Simulation summary

[r2SCAN-D4//ωB97X-D3(BJ)] gas-phase reaction HfI4 + cyclo[CH2SiH2CH2SiH2] → Hf(CH2SiH2CH2SiH2I)I3, second reactant: a molecular model of a carbosilane ring of two Si; surface modeled: a low-k organosilicate (remark: not checked against measurements; another of the model's groups binds in the highest saddle, which may lie too low): enthalpy of the singlet transition state relative to the separated reactants at 298 K = 96.6 kJ mol⁻¹
[r²SCAN] (101)[010] symmetrical tilt grain boundary in TiO2 with the rutile structure (remark: may depend on the cell's size; a lower structure may exist): closest O-O contact distance = 2.54 Å, minimum O–Ti interatomic distance = 1.86 Å, closest Ti-Ti contact distance = 2.94 Å
[r2SCAN on HSE06 geometries] h-BN, boron vacancy, at the measured lattice, charge -1, spin 1, about D3h symmetry, nucleus: N with 2 B at 1.40 Å, with the most spin, mean of 3 alike (remark: in a test radical the isotropic part was over 25% off the all-electron value): ¹⁴N Fermi contact hyperfine constant = 60.2 MHz, ¹⁴N anisotropic hyperfine constant b (A∥ = a + 2b) = 14.8 MHz
[GGA-PBEsol] α-cristobalite SiO2(101) surface with 4.9 single silanol groups per nm², band of the antisymmetric N-C stretch of CH3 bonded to N (mixed with the rock of CH3 bonded to N; the higher in wavenumber of 2 such; one mode per cell) at the reacting site before the step O-Hf(C5H5)(NMe2)2* → O-HfH(C5H5)(NMe2)* + MeN=CH2 (earlier: HfCp(NMe2)3 binds at O-H and loses NMe2 as HNMe2), 1.6 nm² cell (remark: not checked against measurements): IR intensity per cell with the field normal to the surface = 10 km/mol
[r2SCAN+rVV10] Cl-covered Si(001)-2×1, reaction PH3(g) + Cl* → PH2* + HCl(g) (exchange with a surface group; the two bonds swap partners) at a surface Si atom, 2.36 nm² cell: ΔZPE‡ (transition state minus adsorbed state) = -0.05 eV, ΔZPE of the transition state relative to the separated reactants = -0.03 eV, ZPE contribution to the adsorption energy of the precursor state before reaction = 0.03 eV, zero-point vibrational energy (ZPVE) correction to the reaction energy between separated reactants and separated products = -0.01 eV
[PBEsol + transition-state theory with r2SCAN vibrations] orthorhombic TiSi2 (#63), 0.2 at.% excess Ti (remark: the same calculation in r2SCAN missed its lab check on diffusion in compounds; leaves out a mechanism that could be faster; a lower path may exist): -d ln D/d(1/kBT) at 300 °C, D being the net-transport (not tracer) diffusivity of Ti along a = 5.13 eV, log₁₀(Da / cm² s⁻¹) for net Ti transport at 100 °C (non-tracer) = -67.1, log₁₀(Da / cm² s⁻¹) for net Ti transport at 300 °C (non-tracer) = -43.0, log₁₀(Da / cm² s⁻¹) for net Ti transport at 400 °C (non-tracer) = -36.3
[r²SCAN] polar orthorhombic (Pca21) Hf0.5Zr0.5O2 with Y on 6.25% of the cation sites and compensating vacancies on 1.56% of the O sites, (001) film at -3% biaxial strain, one quasi-random Hf15Zr15Y2O63 cell, single domain, axis 1 the long one and 3 along the polarization as counted from fluorite (remark: not checked against measurements): piezoelectric tensor element e31 = -0.40 C m⁻², piezoelectric tensor element e32 = -1.78 C m⁻², piezoelectric tensor element e15 = 0.07 C m⁻², piezoelectric tensor element e24 = 0.85 C m⁻²
[r2SCAN ΔSCF on r2SCAN+rVV10 geometries] bare Ru(0001) slab, surface Ru atom (bonded to 9 Ru, and to Si and I of the adsorbate; 0.1 Å above the adsorbate-free surface's top heavy atom) beside reacted SiI4 (split into Si (on Ru) and 4 × I (on Ru)), coverage 0.99 per nm² (remark: its lab check passed, but had no case like this; other products may be lower): binding energy of the Ru 3d5/2 photoemission line (zero at the Fermi level, calibrated using one measured line) = 279.67 eV, Ru 3d5/2 core-level shift with respect to the substrate line = -0.33 eV, initial-state contribution to the Ru 3d5/2 core-level shift relative to the substrate peak = -0.30 eV, final-state (screening) contribution to the Ru 3d5/2 binding energy shift from the substrate line = -0.03 eV
[ωB97M-V//r2SCAN+rVV10] amorphous HfO2 with 6.7×10¹⁴ OH/cm², reaction O-[C3H9Si]* + Hf(NMe2)4 → O-Hf(NMe2)3* + [C3H9Si]NMe2 (Hf(NMe2)4 = tetrakis(dimethylamido)hafnium) at a full inhibitor layer of methoxytrimethylsilane (bound by SiMe3(OMe) + H* → SiC3H9* + CH4O; 2.5 per nm²), less one molecule per cell,, 1.19 nm² cell (remark: not checked against measurements; one patch of a glass that a learned potential made): energy of the transition state with respect to the separated reactants = 0.11 eV, ΔE‡ (from the adsorbed state) = 1.24 eV, ΔE_rxn (separated reactants → adsorbed products) = -0.96 eV, E(separated products) − E(separated reactants) = -0.71 eV
[HSE06 on r2SCAN geometries] low-density a-InGaZnO4 (ρ = 5.24 g/cm³), O atom (bonded to 2 In and 1 Zn at 1.90 to 2.12 Å), defect-free, quenched sample 2 (remark: such values missed their lab check; a learned potential made the glass): ¹⁷O quadrupolar coupling constant C_Q = 4.27 MHz
[HSE06 (partly with r2SCAN force constants) + T-matrix and Boltzmann transport] 4H-SiC (#186), yttrium at the silicon position, 4H polytype, quasi-cubic (k) Si site, charge -1, no free-carrier scattering, 1e20 defects/cm³ (remark: the same calculation in r2SCAN missed its lab check on dopants that give free carriers; the defect's scattering is probably a little low; from a small supercell, whose images affect the defect strongly): mean defect scattering rate of 2 THz phonons = 1.6 ns⁻¹, mean defect scattering rate of 3 THz phonons = 33 ns⁻¹, mean defect scattering rate of 4 THz phonons = 770 ns⁻¹, mean defect scattering rate of 6 THz phonons = 84 ns⁻¹, mean defect scattering rate of 8 THz phonons = 91 ns⁻¹, mean defect scattering rate of 12 THz phonons = 82 ns⁻¹
[GGA-PBEsol] alpha-quartz GeO2, oxygen vacancy paired with chlorine at the oxygen position, in the lowest form on its migration path (remark: a rival form or path lies close; not checked against measurements): min eig(Pij), elastic dipole tensor, q = +1, EF − E_VBM = 0 (positive for expansion) = -2.9 eV, middle of the three eigenvalues of the elastic dipole P, charge state q = +1, Fermi level pinned at the VBM, P > 0 for expansion = 0.3 eV, largest principal value of the elastic dipole tensor in charge state +1 with the Fermi level at the VBM (positive for lattice expansion) = 3.2 eV
[GGA-PBEsol] tetragonal (P42/nmc) ZrO2 with Y on 12.5% of the cation sites and W on 6.25% of the cation sites, stress-free, one quasi-random Zr26Y4W2O64 cell (remark: not checked against measurements; the tetragonal cell is distorted, and is tetragonal only on average): theoretical energy band gap (counting any defect levels) = 3.03 eV
[RPBE-D3//r2SCAN+rVV10] atomic O adsorbed on GaN(0001), with three Cl for every four top Ga atoms, coverage 0.95 per nm² (remark: not checked against measurements; the slab has an unscreened polarization field; a bond of the surface opens): ΔE_ads (negative means binding) = -2.44 eV, adsorption energy relative to ½ O2 = 0.45 eV
[HSE] bixbyite In2O3 (Ia-3), Bi on In's site, on the 24d site with 6 O neighbours at a mean 2.19 Å: shortest Bi–O bond length, q = +2 = 2.06 Å, Bi off-site displacement, q = +2 = 0.01 Å, shortest Bi–O bond length, q = +1 = 2.16 Å, Bi off-site displacement, q = +1 = 0.01 Å, shortest Bi–O bond length, q = 0 = 2.25 Å, Bi off-site displacement, q = 0 = 0.03 Å
[transition-state theory on r2SCAN-D4//PBE0-D3(BJ)] the gas-phase reaction Ge(iPr)4 → GeH(iPr)3 + propene (remark: not checked against measurements): log10 of the high-pressure-limit rate constant in s⁻¹ at 200 °C = -25.4, log10 of the high-pressure-limit rate constant in s⁻¹ at 300 °C = -18.4, log10 of the high-pressure-limit rate constant in s⁻¹ at 400 °C = -13.5
[DD-r2SCAN] zinc-blende SiGe, mercury at the silicon position, an ordered alloy, net spin 3 μB at charge +1 and 2 μB at charge 0 (remark: the spin is unsure; such values missed their lab check): reorganisation energy λ for q = +1, starting at the q = 0 equilibrium geometry = 0.07 eV, Huang–Rhys factor in charge state +1, starting from the geometry of charge state 0 = 4.2, effective vibrational energy ħΩ of the charge +1 state along the +1/0 configuration coordinate = 17 meV, reorganisation energy λ for q = 0, starting at the q = +1 equilibrium geometry = 0.06 eV, Huang–Rhys factor in charge state 0, starting from the geometry of charge state +1 = 3.7, effective vibrational energy ħΩ of the charge 0 state along the +1/0 configuration coordinate = 17 meV
[harmonic transition-state theory on optB88-vdW//rev-vdW-DF2] surface reaction CH3NCH2_ads → CH3NCH_ads + H_ads on single-crystal Mo(321) (remark: the same calculation in rev-vdW-DF2 missed its lab check on barriers): lg(k_fwd/s⁻¹) at 200 °C = 9.1, lg(k_fwd/s⁻¹) at 300 °C = 9.8, lg(k_fwd/s⁻¹) at 400 °C = 10.4, common logarithm of the rate constant of the back reaction in s⁻¹ per site, at 300 °C and unit coverages = 4.7, common logarithm of the reaction probability per molecule striking the surface from the gas at 300 °C = 0.0
[HSE06 (relaxed in HSE06)] hydrogen interstitial (H_i) in amorphous Ga-Zn oxide with Ga:Zn = 2:1, 168-atom sample no. 8 (remark: a learned potential made the glass; the activation energy is too high, to judge by measurements): effective long-range hopping barrier with the deepest site as energy zero, charge +1 = 1.38 eV
[r²SCAN] cubic RuAl (#221), free-standing [110] nanowire (d = 1.2 nm), 36 atoms per repeat, as Al18Ru18 (remark: magnetic here, unlike the bulk, perhaps spuriously; functionals differ widely on its moments): highest atom-resolved magnetic moment = 1.26 μ_B, lowest signed atom-resolved magnetic moment (positive along the largest moment) = -1.25 μ_B, signed sum of atomic magnetic moments in the 36-atom cell = 2.57 μ_B
[r2SCAN+rVV10] single Cd adatom on free-standing monolayer h-BN containing a B monovacancy with its 3 edge atoms substituted by O, where it lands: Bader charge of Cd = 0.04 e, local magnetic moment on the Cd atom from Hirshfeld partitioning = 0.00 μ_B, total magnetization = 0 μ_B, d_min(Cd–O) = 3.24 Å
[r2SCAN+rVV10//rev-vdW-DF2] IrHF5_ads on iridium (111) (remark: the same calculation in rev-vdW-DF2 missed its lab check; some starts fell apart, so it may be short-lived): E_form (ref. Ir(s), HF(g), H2(g)) = 2.18 eV
[LAK] orthorhombic LaRhZn (#62), r2SCAN structure, axes b < a < c: ballistic conductance per unit area across the (001) plane = 0.236 ×10¹⁵ S/m², ballistic conductance per unit area across the (100) plane = 0.282 ×10¹⁵ S/m², ballistic conductance per unit area across the (010) plane = 0.397 ×10¹⁵ S/m², ballistic conductance per unit area across the (110) plane = 0.379 ×10¹⁵ S/m², ballistic conductance per unit area across the (101) plane = 0.280 ×10¹⁵ S/m², ballistic conductance per unit area across the (011) plane = 0.392 ×10¹⁵ S/m²
[binary-encounter-Bethe (BEB) theory on Hartree-Fock orbitals with an ωB97M-V threshold] gaseous GaCl2(NMe3), name: dichloro(trimethylamine)gallium (remark: not checked against measurements): total electron impact ionisation cross-section at 8 eV = 0.0597 Å², total electron impact ionisation cross-section at 10 eV = 0.364 Å², total electron impact ionisation cross-section at 12 eV = 0.757 Å², total electron impact ionisation cross-section at 15 eV = 2.66 Å², total electron impact ionisation cross-section at 20 eV = 6.76 Å², total electron impact ionisation cross-section at 30 eV = 12.8 Å²
[r2SCAN+rVV10] layered hexagonal (held flat) GaN with Gd on 8.33% of the cation sites, clamped to the wurtzite phase's (0001) plane at +2% biaxial strain, one quasi-random Ga44Gd4N48 cell (remark: not checked against measurements): cell parameter a = 3.300 Å, lattice constant c = 4.906 Å
[HSE06 on r2SCAN geometries] amorphous InZnO_x (In/Zn = 1/5), O atom (bonded to 1 In and 3 Zn; 3.12 Å from the defect) at interstitial H (charge -1; as H on metal; nearest metals Zn at 1.6 Å, In at 2.1 Å, Zn at 2.6 Å, Zn at 3.2 Å and Zn at 3.2 Å) (remark: such values missed their lab check; a learned potential made the glass; usually not the lowest form at this charge): ¹⁷O quadrupolar coupling constant C_Q = -1.52 MHz
[r2SCAN+rVV10] a 5-atom Ru cluster on Cu(100), lowest heaped or upright form (remark: its magnetic state differs between methods): shortest Ru-Ru internuclear distance in the cluster = 2.43 Å, d_min(Cu_surf) = 2.55 Å, Q_Bader of the cluster = -0.05 e, total Hirshfeld spin moment of the cluster = 6.9 μ_B, adhesion energy relative to the free cluster frozen in its supported geometry (positive = bound) = 10.79 eV
[PBEsol ΔSCF on HSE06 geometries] o-phase Hf0.5Zr0.5O2(100) on an amorphous SiO2 layer, O atom (bonded to 1 H at 0.97 Å, 2 Hf at 2.21 to 2.26 Å and 1 Zr at 2.39 Å; bonded to the added H; 3.2 Å into the orthorhombic Hf0.5Zr0.5O2 from the interface) at interstitial H (charge +1; 4.0 Å into the orthorhombic Hf0.5Zr0.5O2 from the interface) in a stack (remark: atoms' shifts narrowly missed their lab check; one small model of the interface; the alloy is an ordered stand-in): core-level O 1s binding-energy shift (relative to the mean line inside the orthorhombic Hf0.5Zr0.5O2 without the defect) = 2.00 eV, initial-state part of the O 1s shift (relative to the mean line inside the orthorhombic Hf0.5Zr0.5O2 without the defect) = 1.33 eV, final-state relaxation contribution to the O 1s binding energy shift relative to the average for atoms inside pristine orthorhombic Hf0.5Zr0.5O2 = 0.67 eV
[ωB97M-V//ωB97X-D3(BJ)] gas-phase reaction Hf(MeCp)2(CH3)2 + HOSiH2OSiH2OH → Hf(OSiH2OSiH2OH)(MeCp)(CH3)2 + MeCpH, path: direct proton transfer from the second OH; second reactant: a molecular model of a pair of neighbouring silanols; surface modeled: silica; MeCpH: 1-methylcyclopentadiene (remark: not checked against measurements; part of the path wasn't followed, so the barrier may be higher): ΔHTS (298 K, singlet, step 2 of 2, vs. separated reactants) = 37.1 kJ mol⁻¹
[rev-vdW-DF2//r2SCAN+rVV10] NH3 adsorbed on hydroxylated β-Ga2O3(010), with 5.8 terminal OH and 5.8 bridging OH per nm², coverage 0.73 per nm², intact (remark: not checked against measurements): ΔE_ads (negative means binding) = -1.04 eV
[a collision-limit estimate on ωB97M-V//PBE0-D3(BJ)] gas-phase reaction VO(OMe)3 → VO(OMe)2 + OMe (remark: not checked against measurements; unsure, as CCSD(T) disagrees): log10 of the upper limit to the high-pressure-limit rate constant (s⁻¹) at 200 °C = -16.9, log10 of the upper limit to the high-pressure-limit rate constant (s⁻¹) at 300 °C = -10.6, log10 of the upper limit to the high-pressure-limit rate constant (s⁻¹) at 400 °C = -6.1
[rev-vdW-DF2//r2SCAN+rVV10] W(110) (clean surface), HfCl4 adsorbed on a full inhibitor layer of bis(dimethylamino)dimethylsilane (bound by SiMe2(NMe2)2 → SiC4H12N* + C2H6N*; 1.3 per nm²), 1.48 nm² cell (remark: not checked against measurements; it binds more strongly between the inhibitors): molecular adsorption energy, E(surface + molecule) − E(surface) − E(molecule) = -0.36 eV